compound, symmetry, system, method, remark, formation energy [eV/atom]
FeB-type zirconium monogermanide, -, -, SevenNet-l3i5 (machine-learned potential), -, -0.81
TaMoVCrC2, Pm, superlattice period 2 + 2, OFR2, doubtful: it includes the strain energy of another functional's geometry, -0.35
MgCu2SnSe4, P-42m, -, GGA-PBEsol, -, -0.49
Mo3WTe4Se4, Pm, -, r2SCAN+D3(BJ), -, -0.47
Co2CuSn, Amm2, -, PET-OMat-S (machine-learned potential), -, 0.09
NaCdInS3, Cm, -, HSE, -, -0.88
YGaCO, P63mc, -, MACE-MPA-0 (machine-learned potential), -, -1.39
ZnCd5S2Te4, P3m1, -, MS2, doubtful: it includes the strain energy of another functional's geometry, -0.45
NdCd, Pm-3m, -, SevenNet-0 (machine-learned potential), -, -0.33
Mn2FeIr2CoAlGa, P-4m2, superlattice period 2 + 2, r²SCAN, doubtful: the cell's symmetry or starting geometry may have kept it from a lower structure, -0.42
Rh2PtTi4, R-3m, -, r²SCAN, -, -0.66
Ta6FeRu, Amm2, superlattice period 1 + 1, optB86b-vdW, doubtful: it includes the strain energy of another functional's geometry, -0.12